First-principles data

Task: estimate the r2SCAN on HSE06 geometries result for Ti replacing Hf complexed with Y replacing Zr in ordered Hf0.5Zr0.5O2 (Pc, No. 7) (polar orthorhombic phase, Hf and Zr in alternate (001) planes, charge 0, spin 1/2, about C1 symmetry, nucleus: Y with 8 O at 2.16 to 3.02 Å, part of the defect, 2.38 Å from the atom with the most spin) (remark: hardly checked against measurements for such a metal; a lower, rearranged state exists; the isotropic part lacks core polarization).
Answer: A_iso(⁸⁹Y) 0.76 MHz and ⁸⁹Y uniaxial hyperfine constant (A∥ − a_iso)/2 -0.47 MHz

Task: estimate the r2SCAN+rVV10//rev-vdW-DF2 result for F transfer to the surface (TaF5* → TaF4* + F*) on the Si-terminated TaSi2(10-12) slab with a preadsorbed Ta layer of 17.7 atoms nm⁻² (simulation cell of 1.53 nm² in the surface plane) (remark: the same calculation in rev-vdW-DF2 missed its lab check on clean surfaces' barriers; an adsorbed state may be short-lived; the layer has a lower arrangement that the search missed; the surface itself rearranges; a lower path, on which other bonds change too, may exist).
Answer: activation energy from the adsorbed reactant 0.48 eV

Task: estimate the PBEsol on HSE06 geometries result for Li replacing Ga complexed with Zn replacing Ga in alpha-GaN (charge -1, spin 1, about Cs symmetry, nucleus: N with 3 Ga at 1.91 to 1.92 Å and 1 Zn at 2.03 Å, 5.32 Å from the atom with the most spin).
Answer: isotropic hyperfine parameter A_iso of ¹⁴N 4.47 MHz, ¹⁴N dipolar HFCC A_dip (A∥ = A_iso + 2A_dip) 2.69 MHz, ¹⁴N quadrupole coupling constant e²qQ/h -0.20 MHz and net unpaired spin inside the atomic Voronoi polyhedron 0.113 electrons

Task: estimate the DD-RSH-CAM result for Pt replacing Ga in ordered Ga0.125Al0.875N (Cm, No. 8) (atomically ordered alloy) (remark: a charge may not be stable).
Answer: maximum stable charge state 3 e

Task: estimate the PBEsol on r2SCAN geometries result for Bi on Si's site in NiSi (Pnma) (remark: not checked against measurements).
Answer: defect formation energy of dissolved Bi, chemical potentials fixed by bulk Bi and bulk Si 2.94 eV

Q: What does HSE06-D3(BJ)//r2SCAN+rVV10 with a ωB97M-V cluster correction give for the reaction SnCl2(g) + H* → SnHCl2* (insertion in a surface bond) at a surface Ge atom on hydrogen-passivated germanium (111) surface (1.25 nm² slab cell) (remark: not checked against measurements)?
A: The activation energy from the adsorbed state is 1.45 eV, the ΔETS with reactants at infinite separation as reference is 0.86 eV, the reverse reaction barrier is 1.62 eV and the overall energy barrier (largest rise from any state to a later one) is 1.45 eV.

Task: estimate the r2SCAN with half a core hole result for an O atom (neighbours Ga at 1.89 Å (which has 5 O), Zn at 2.10 Å (5 O), In at 2.16 Å (5 O), In at 2.37 Å (6 O)) in amorphous In-Ga-Zn oxide (In:Ga:Zn = 2:1:1) (defect-free, quenched sample 5, 1 eV broadening, energy scale calibrated to ZnO's measured peak) (remark: such values missed their lab check; a learned potential made the glass).
Answer: photon energy at which the O K-edge absorption cross section first reaches 0.25 Mb 531.63 eV, centroid energy of the O K-edge absorption spectrum between 528 and 548 eV 538.83 eV, O K-edge XANES peak energy (peak 1 of 3) 533.7 eV, O K-edge photoabsorption peak location (no. 2 of 3) 536.8 eV and E_peak (O K-edge absorption, peak 3 of 3) 540.3 eV

Q: What does DFT (PBEsol) give for the band of the O-H stretch of weakly hydrogen-bonded OH bonded to three La (the higher in wavenumber of 2 such; one mode per cell) at the reacting site after the step O-HfCl3* + H2O → O-HfCl2(OH)* + HCl (earlier: HfCl4 binds at O-H and loses Cl as HCl) on La2O3(0001) (hexagonal, hydroxylated, 10.0 OH/nm²) (lateral cell size 1.2 nm²) (remark: not checked against measurements; one of several forms of this termination; the product may have lower forms)?
A: The infrared intensity per cell for polarization perpendicular to the surface is 14 km/mol.

Q: What does harmonic transition-state theory on rev-vdW-DF2 give for the reaction SiH2I2* → SiHI2* + H* on Si-terminated tetragonal WSi2(112) precovered with 8.0 Cl per nm² (1.24 nm² cell) (remark: this method missed its lab check on clean surfaces' barriers; the layer has a lower arrangement that the search missed; the surface itself rearranges; counts from the reactant's rearranged layer; the top may be too high, as its layer is in a higher form than the reactant's; may include a further rebuilding of the surface; no saddle was found on the path)?
A: The base-10 logarithm of the reaction probability per incident gas molecule at 300 °C, if not blocked by the layer is -11.2.

Q: What does ωB97X-D3(BJ) give for the gas-phase insertion TaH3Cp2 + SiH2 → TaH2(SiH3)Cp2?
A: The length of the reacting Ta–H bond in the first reactant is 1.77 angstrom, the Mayer bond index for the Ta-H bond that reacts in the first reactant is 0.92 and the Ta Hirshfeld charge (first reactant) is 0.25 e.

Q: What does DFT-LDA give for perovskite-structured BaTiO3 ((001) layer strained to match the LaNiO3 lattice in plane, P4mm symmetry, referred to pseudocubic axes a ≤ b) (remark: the same calculation in PBEsol on the r2SCAN+rVV10 structure missed its lab check)?
A: The electronic contribution to the permittivity along a is 6.06, the high-frequency relative permittivity ε∞ in the b direction is 6.06 and the electronic (ion-clamped) permittivity along c is 5.07.

Q: What does rev-vdW-DF2 give for solid Hf(C8H16NO)4 (C8H16NO has SMILES CC(C)N=C([O-])C(C)(C)C) (molecular crystal, space group Cc, 2 formula units per primitive cell, hypothetical packing copied from the Zr analogue)?
A: The ρ is 1.389 g/cc, the cell edge length parallel to the unique axis is 14.969 angstrom and the wavenumber of the softest optical mode at Γ is 20 1/cm.

Q: What does RPBE//r2SCAN+rVV10 give for the reaction H* → H(g) (desorption of a radical) at a surface In atom on otherwise adsorbate-free InAs(110) surface (an adjacent As free of adsorbates, cell area 1.57 nm²) (remark: not checked against measurements)?
A: The E_desorption is 1.22 eV.

Q: What does r2SCAN on HSE06 geometries give for Mn replacing Al in wurtzite AlN (P6_3mc, No. 186) (charge +2, spin 1, about C3v symmetry, nucleus: Al with 4 N at 1.87 to 1.97 Å, 3.12 Å from the atom with the most spin, mean of 3 alike) (remark: the isotropic part lacks core polarization)?
A: The isotropic hyperfine parameter a for ²⁷Al is 5.22 MHz and the ²⁷Al anisotropic hyperfine constant b (A∥ = a + 2b) is 1.09 MHz.

Q: What does harmonic transition-state theory on RPBE//rev-vdW-DF2 give for CH3CH2I* dissociation into CH2CH2I* + H* on the Ir(111) surface at an acac coverage of 3.1 nm⁻² (1.61 nm² cell, acac: acetylacetonate) (remark: the layer rearranges into a higher form than its reference, and a lower one may exist; an adsorbed state may be short-lived; the layer rearranges into a lower form than its reference; the layer has a lower arrangement that the search missed; the barrier may be too high, as the path starts above the reactants' lowest state; the search may have missed a lower arrangement of the layer)?
A: The base-10 logarithm of the per-site reverse rate constant in s⁻¹ at 300 °C and unit coverages is 4.5.

Q: What does BEEF-vdW on rev-vdW-DF2 geometries give for an ordered monolayer of the amine C18H39N (R-NH2 → RNH2*, R = octadecyl) on bare CoSi2(111), ending in a Si-Co-Si trilayer (grafting density 5.47 molecules/nm², 2 per simulation cell) (remark: this kind of calculation missed its lab check; such changes were mostly too negative; not every molecule is bonded to the surface)?
A: The work-function modification Δϕ due to the coating is -2.91 eV.